First-principles data

Formula; Case; Functional; Remark; Result
Si(100)-(2×1), with one H on each dimer atom, carrying the product of Mo(cht)(CO)3 → Mo(cht)(CO)2* + CO; reaction Mo(cht)(CO)2* + H2 → Mo(cht)(CO)(H2)* + CO, 1.18 nm² cell; HSE06-D3(BJ)//r2SCAN+rVV10; not checked against measurements; "reaction energy from the separated reactants to the adsorbed products 0.96 eV; reaction energy including product desorption, relative to the separated reactants 1.16 eV; by-product desorption energy 0.20 eV"
a-MoO3 surface (4.1 OH nm⁻²) representing the native oxide of molybdenum; "reaction O-H* + MoCl5 → O-MoCl4* + HCl at a full inhibitor layer of (dimethylamino)trimethylsilane (bound by SiMe3(NMe2) + H* → SiC3H9* + C2H7N; 2.7 per nm²), less one molecule per cell,, 1.46 nm² cell"; rev-vdW-DF2//r2SCAN+rVV10; "not checked against measurements; one patch of a glass that a learned potential made"; reaction energy including product desorption, relative to the separated reactants 0.09 eV
amorphous HfO2 with 6.7 OH/nm²; "reaction Hf(NMe2)4 → HfC8H24N4(H)* (in which the surface's O-H bond parts, with what it took from the surface in brackets; Hf(NMe2)4 = tetrakis(dimethylamido)hafnium) at a full inhibitor layer of phenylphosphonic acid (bound by PhPO3H2 + OH* → PC6H5O3* + H* + H2O; 3.3 per nm²), less one molecule per cell,, 1.19 nm² cell, gas at 10 Pa"; transition-state theory on rev-vdW-DF2//r2SCAN+rVV10; "not checked against measurements; from a constrained structure, not a true saddle; one patch of a glass that a learned potential made; the top may be a constrained point on the way into the layer; with estimated vibrations"; log10 of the surface reaction rate constant relative to the adsorbed state, k in s⁻¹, T = 250 °C 1.2
a-Si2N2O (NH2: 1.7 nm⁻², OH: 3.4 nm⁻², NH: 3.4 nm⁻²); reaction N-H* + Hf(OtBu)4 → N-Hf(OtBu)3* + tBuOH (Hf(OtBu)4 = tetrakis(tert-butoxo)hafnium), 1.18 nm² cell, gas at 10 Pa; transition-state theory on HSE06-D3(BJ)//r2SCAN+rVV10; "r2SCAN+rVV10 missed its lab check on sticking probabilities; a lower, reacted state exists; crowded by its periodic images; its edge-sharing tetrahedra may be unusually reactive; one patch of a glass that a learned potential made; the slab has a lower form; with estimated vibrations"; "log10 of the site-normalized net reaction rate in s⁻¹ at 150 °C, with competing channels neglected 1.7; log10 of the site-normalized net reaction rate in s⁻¹ at 250 °C, with competing channels neglected 0.2; log10 of the site-normalized net reaction rate in s⁻¹ at 350 °C, with competing channels neglected -0.8; log10 of the site-normalized net reaction rate in s⁻¹ at 450 °C, with competing channels neglected -1.5"
clean TiN(100); "reaction [C5H7O2]* + Zr(NMe2)4 → NMe2* + [C5H7O2]Zr(NMe2)3* (Zr(NMe2)4 = tetrakis(dimethylamido)zirconium) at a full inhibitor layer of acetylacetone (enol) (bound by Hacac → C5H7O2* + ½ H2; 3.4 per nm²), less one molecule per cell,, 1.78 nm² cell, gas at 10 Pa"; transition-state theory on optB88-vdW//r2SCAN+rVV10; "not checked against measurements; from a constrained structure, not a true saddle; other bonds change too; the top may be a constrained point on the way into the layer; with estimated vibrations"; decadic logarithm of the reverse reaction rate constant, k in s⁻¹, at 250 °C 0.2
bare (111) face of platinum; "reaction C4H7O* + H2 → butanal + H* at a full inhibitor layer of butanal (bound by butanal → C4H7O* + ½ H2; 5.4 per nm²), 1.67 nm² cell, gas at 10 Pa"; transition-state theory on r2SCAN+rVV10; "this method missed its lab check on layers' densities and losses; a barrierless path may exist; a higher saddle may lie on the way; an unconfirmed saddle"; lg of the reactive collision probability at the surface at 250 °C -7.2
amorphous SiO2 with 4.1 OH/nm²; "reaction O-H* + Ru(EtCp)2 → O-Ru(EtCp)* + EtCpH (Ru(EtCp)2 = bis(ethylcyclopentadienyl)ruthenium) at a full inhibitor layer of benzoic acid (bound by PhCOOH + OH* → C7H5O2* + H2O; 3.4 per nm²), 1.45 nm² cell, gas at 10 Pa"; transition-state theory on optB88-vdW//r2SCAN+rVV10; "not checked against measurements; from a constrained structure, not a true saddle; one patch of a glass that a learned potential made; the slab has a lower form; with estimated vibrations"; log10 of the surface reaction rate constant relative to the adsorbed state, k in s⁻¹, T = 250 °C -54.6
amorphous TiO2 with 4.1 OH/nm²; "reaction O-[C3H9Si]* + TiCl4 → O-TiCl3* + [C3H9Si]Cl at a full inhibitor layer of (dimethylamino)trimethylsilane (bound by SiMe3(NMe2) + H* → SiC3H9* + C2H7N; 3.4 per nm²), less one molecule per cell,, 1.46 nm² cell, gas at 10 Pa"; transition-state theory on ωB97M-V//r2SCAN+rVV10; "not checked against measurements; one patch of a glass that a learned potential made; with estimated vibrations"; log10 of the surface reaction rate constant relative to the adsorbed state, k in s⁻¹, T = 250 °C -0.1
wurtzite CoO(0001) with 5.7 bridging OH per nm² (a model of cobalt's native oxide); "reaction C4H12NSi* + H2 → C4H13NSi + H* at a full inhibitor layer of bis(dimethylamino)dimethylsilane (bound by SiMe2(NMe2)2 + H* → SiC4H12N* + C2H7N; 2.8 per nm²), 1.40 nm² cell"; r2SCAN+rVV10; "this method missed its lab check on layers' densities and losses; a higher saddle may lie on the way"; "Ea from the adsorbed state 2.32 eV; apparent barrier (transition state vs. separated reactants) 2.27 eV"
bare (110) face of tungsten; "H2 adsorbed on a full inhibitor layer of (dimethylamino)trimethylsilane (bound by SiMe3(NMe2) → SiC5H14N* + ½ H2; 2.0 per nm²), 1.48 nm² cell"; optB88-vdW//r2SCAN+rVV10; r2SCAN+rVV10 missed its lab check on layers' densities and losses; molecular adsorption energy, E(surface + molecule) − E(surface) − E(molecule) -0.07 eV
bare Mo(110); "reaction [C4H12O3Si]* + Mo(CO)6 → [C4H12O3Si]Mo(CO)5* + CO at a full inhibitor layer of butyltrihydroxysilane (bound by Si(nBu)(OH)3 → SiC4H11O3* + ½ H2; 5.2 per nm²), less one molecule per cell,, 1.54 nm² cell, gas at 10 Pa"; transition-state theory on optB88-vdW//r2SCAN+rVV10; "not checked against measurements; from a constrained structure, not a true saddle; the final products' energy is unknown; the reference layer relaxed to a lower form; with estimated vibrations"; "log10 of the site-normalized net reaction rate in s⁻¹ at 150 °C, with competing channels neglected -53.2; log10 of the site-normalized net reaction rate in s⁻¹ at 250 °C, with competing channels neglected -43.7; log10 of the site-normalized net reaction rate in s⁻¹ at 350 °C, with competing channels neglected -37.2"
bare Mo(110) vs. AlN(0001), surface Al atoms ¾ NH2-capped and ¼ NH3-capped; initial uptake of bis(ethylbenzene)molybdenum with no inhibitor, precursor at 10 Pa; transition-state theory on optB88-vdW//r2SCAN+rVV10 (no better than guessing on published processes); "r2SCAN+rVV10 missed its lab check on sticking probabilities; first steps on ideal surfaces, not a film's selectivity; this approach missed its lab check on selectivity; uptake on AlN is rough; uptake on Mo(110) may be too high"; "orders of magnitude by which uptake on Mo(110) is faster than on AlN at 150 °C 14.4; orders of magnitude by which uptake on Mo(110) is faster than on AlN at 250 °C 12.3; orders of magnitude by which uptake on Mo(110) is faster than on AlN at 350 °C 10.9"